DFT results

compound & functional & remark & electron Schottky barrier [eV] & hole Schottky barrier [eV] \\
\hline
Fd$\bar{3}$m ScNi$_{2}$(100)/P6$_{3}$mc CdBr$_{2}$(0001) [4H polytype] contact & r2SCAN+rVV10 with HSE06 band edges & this method failed a lab check: a barrier's change between two metals on one substrate & 0.103 & 3.78 \\